First-principles data

[a calculation of effective masses (r²SCAN on HSE06's structure, without spin-orbit coupling)] monoclinic sodium antimonite (C2/c): lightest principal electron mass = 0.42 m₀, largest principal value of the conduction-band effective mass tensor = 0.73 m₀, DOS effective mass of electrons m_de = 0.53 m₀, energy separation to the next conduction band at the CBM = 1.50 eV, minimum CB to CB+1 separation ΔE_min around the CBM = 1.41 eV, energy of the lowest opposite-spin conduction state above the conduction band minimum = 0.00 eV
[DFT-r2SCAN] orthorhombic CaH4O2Y2 (Imm2): lightest principal electron mass = 0.36 m₀, largest principal value of the conduction-band effective mass tensor = 1.09 m₀, DOS effective mass of electrons m_de = 0.67 m₀, energy separation to the next conduction band at the CBM = 2.42 eV, minimum CB to CB+1 separation ΔE_min around the CBM = 2.17 eV, lowest hole effective mass in any crystal direction = 0.46 m₀
[a calculation of effective masses (r²SCAN on HSE06+D3's structure, without spin-orbit coupling)] ZrCl4 (P2/c): lightest principal electron mass = 3.13 m₀, largest principal value of the conduction-band effective mass tensor = 6.39 m₀, DOS effective mass of electrons m_de = 7.09 m₀, energy separation to the next conduction band at the CBM = 0.08 eV, minimum CB to CB+1 separation ΔE_min around the CBM = 0.00 eV, mean hole effective mass m_h* = 2.70 m₀
[DFT-PBE] orthorhombic Au2GeS4Sr (I222): lightest principal electron mass = 0.31 m₀, largest principal value of the conduction-band effective mass tensor = 0.58 m₀, DOS effective mass of electrons m_de = 0.38 m₀, energy separation to the next conduction band at the CBM = 1.69 eV, minimum CB to CB+1 separation ΔE_min around the CBM = 1.41 eV, lowest hole effective mass in any crystal direction = 0.53 m₀